crystal; space group; case; method; remark; result
(101) face of α-cristobalite (SiO2) bearing 4.9 single silanols (≡Si–OH) per square nanometre; -; reaction O-H* + AlMe2Cl → O-AlMe2* + HCl (first ligand exchange), calculated in a cell of 1.63 square nanometers; transition-state theory on HSE06-D3(BJ)//r²SCAN+rVV10; r2SCAN+rVV10 missed its lab check on barriers; "log10 of the gas-surface reaction rate per available site (s⁻¹) at a reactant partial pressure of 1 Torr and 400 °C 4.5; log10 surface reaction rate constant (s⁻¹, from the adsorbed state, 100 °C) 3.6; log10 surface reaction rate constant (s⁻¹, from the adsorbed state, 200 °C) 5.4; log10 surface reaction rate constant (s⁻¹, from the adsorbed state, 300 °C) 6.6; log10 surface reaction rate constant (s⁻¹, from the adsorbed state, 400 °C) 7.5"
amorphous HfO2 (6.7 OH per nm²) after substitution of F for OH at 1.7 per nm²; -; recoil ejection of HfF from the surface, one run with HfF recoiling as a unit at an initial 17.91 eV along the outward normal, bound to the surface by 5 Hf–O bonds, its Hf starting 3.22 Å below the uppermost atom, 1.19 nm² supercell at 0 K; r²SCAN molecular dynamics; "may be off, as the trajectory didn't conserve energy well; a learned potential made the glass"; "ΔE_pot(t = 13.3 fs) 1.85 eV; ΔE_pot(t = 26.8 fs) 4.49 eV; ΔE_pot(t = 41.8 fs) 6.16 eV; ΔE_pot(t = 58.3 fs) 7.89 eV; ΔE_pot(t = 77.8 fs) 9.50 eV; ΔE_pot(t = 101.8 fs) 10.99 eV"
amorphous mixed oxide of indium, gallium and zinc in the atomic proportions 3:1:1; -; O atom (bonded to 2 In and 1 Ga at 1.87 to 2.08 Å), quenched structure 6, no defects; r²SCAN with semicore states; "such values missed their lab check; a learned potential made the glass"; C_Q(¹⁷O) 3.70 MHz
a single Ta adatom on Pd(100); -; -; RPBE; "the same calculation in r2SCAN+rVV10 missed its lab check on barriers; the adatom is metastable, as it's lower once it enters or rearranges the surface; the program warned about an electronic state; the slab's magnetism may be an artefact"; "adatom migration barrier for hopping in the most favourable direction 1.868 eV; E_a (exchange mechanism, adatom with surface atom) 0.108 eV"
conversion of surface-bound Zn(C2H5) and PtF6 into surface-bound Zn(C2H5)F and PtF5 on Pt(111); -; -; optB88-vdW//rev-vdW-DF2; this method puts whole depositions too far uphill; ΔE_rxn (species adsorbed separately) -0.61 eV
W in place of one Ti atom 4.2 Å below the Si-terminated C49-TiSi2(021) surface; -; axes a < c < b; BEEF-vdW on rescaled rev-vdW-DF2 geometries; "the same calculation in rev-vdW-DF2 missed its lab check on pure metals; the real surface would probably be partly covered by its own adatoms"; "substitution energy of W for Ti relative to bulk W and bulk Ti 1.36 eV; seg. energy (ref. like site at depth 4.5 Å, negative favors this site) -0.11 eV"
the reaction HCOOH* → COOH* + H* on Ru(0001) precovered with 5.9 O per nm²; -; 1.02 nm² cell; rev-vdW-DF2; not checked against measurements; ΔE_rxn (species adsorbed separately) -0.05 eV
gallium mononitride; -; vacancy–Be complex (V_{Ga}–Be_{Ga}), charge -2, spin 1, about C1 symmetry, nucleus: Ga with 4 N at 1.92 to 1.95 Å, 3.94 Å from the atom with the most spin; PBEsol on HSE06 geometries; -; "⁶⁹Ga quadrupole coupling constant -10.5 MHz; atomic spin population (Voronoi partitioning) 0.001 electrons"
parallel-stacked bilayer BN sliding from the Ab Bc to the Ab Ca configuration; -; at 2 GPa vertical pressure, sites listed from the bottom up, capitals for anions; optB86b-vdW; not checked against measurements; ideal interlayer shear strength 435 MPa
ZrS2 monolayer supported on a polar α-In2Se3-like Ga2Se3 monolayer; -; (1×1) on (1×1), polar sheet strained to be commensurate, on flipping its out-of-plane polarisation from away to towards ZrS2; optB86b-vdW; "not checked against measurements; rough, as the gap is nearly or fully closed"; Δ[φ(vacuum above) − φ(vacuum below)] 1.598 V
magnesium and tantalum co-doped o-Hf0.5Zr0.5O2 (Pbcn), dopant contents 3.12% Mg and 6.25% Ta of cation sites; -; unstressed, disorder represented by a single Zr15Hf14Ta2MgO64 quasirandom cell; GGA-PBEsol; not checked against measurements; "smallest of the three pseudocubic lattice parameters 4.926 angstrom; pseudocubic lattice parameter b_pc, with a_pc ≤ b_pc ≤ c_pc 5.188 angstrom; longest pseudocubic lattice parameter 5.687 angstrom"
HfO2 (amorphous) contacted on both sides by Ti3AlC(001); -; "C atom (bonded to 6 Ti at 2.08 to 2.13 Å; 3.0 Å from the defect's centre; 2.0 Å into the electrode from the electrode's outer plane) at interstitial O (4.0 Å into the electrode from the electrode's outer plane) in a stack"; r²SCAN ΔSCF; "atoms' shifts narrowly missed their lab check; one small model of the interface; the stack's own moments are left out"; ΔBE (C 1s, same atom, with defect minus without) 0.02 eV
α-Ga2O3; R-3c; B on Ga's site, neutral, B relaxed off the site; HSE06 (partly with r²SCAN force constants) + T-matrix; "not checked against measurements; the change in the bonds probably reaches beyond the atoms calculated"; f_res,min from the phonon scattering phase shifts, sharp or broad resonance 3.2 THz
the aqueous cleavage of the Si-F bond of Si(SiH3)3-F (a cluster model of silicon after a halogen's etch) by water (helped by HF); -; 3 further explicit waters, etchant at 1 mol/L, associative path; ωB97M-V/SMD//B3LYP-D4; this method missed its lab check; product complex (PC) electronic energy relative to infinitely separated reactants -11.7 kJ mol⁻¹
bare Ta(110); -; "C atom (in C8H13Pt; bonded to 3 H and Pt) of reacted Pt(MeCp)Me3 (split into C8H13Pt (on Ta) and CH3 (on Ta)), coverage 0.81 per nm²"; r²SCAN ΔSCF on r²SCAN+rVV10 geometries; "not checked against measurements; other products may be lower"; "C 1s BE shift (adsorbate-free surface WF added, ref. C bonded to 3 H and Pt in MeCpPtMe3 gas) -1.11 eV; initial-state part of the C 1s shift (relative to C bonded to 3 H and Pt in gaseous Pt(MeCp)Me3, after adding the adsorbate-free surface's work function) 0.98 eV; final-state (screening) part of the C 1s shift (relative to C bonded to 3 H and Pt in gaseous Pt(MeCp)Me3, after adding the adsorbate-free surface's work function) -2.09 eV"
orthorhombic MgO2Zn; Pmc21; Ta incorporated on the Zn sublattice (Ta_{Zn}), alloy with an ordered atomic arrangement; HSE; a lower state may be missing; PL band width W(300 K) for hole capture by the +2 state 0.43 eV